Calculated properties

monoclinic yttrium gallium telluride Y5GaTe5 in C2/m; r²SCAN+rVV10; average Y Bader charge: 1.75 e; average Ga Bader charge: -2.08 e; average Te Bader charge: -1.33 e